W5S6Se4 (space group Cm), -0.8% biaxial strain in the (001) plane by PET-OMat-S+D3(BJ) (machine-learned potential) → strain energy per atom 0.929 meV per atom, mean in-plane normal stress in the tension-positive convention -1.048 GPa